First-principles data

We ran HSE06 hybrid DFT on C_i point defect near the SiO₂-on-Si₃N₄ interface (1.3 Å into the amorphous SiO2 from interface 2, bonded to 1 N + 1 O + 1 Si at charge +2, bonded to 1 O + 2 Si at charge -2) (remark: one site in one model; the defect moves or rebonds away from this site; this method missed its lab check) and found that its spacing of the (q/q−1) and (q+1/q) charge transition levels, U_eff = ε(q/q−1) − ε(q+1/q), at q = -1 is 1.09 eV.